Computed values

At the MS-B86bl level, GeSiCSn (P3m1) (at p = 10 GPa) shows a DOS within ~0.2 eV of E_F of 0.033 states/eV per atom.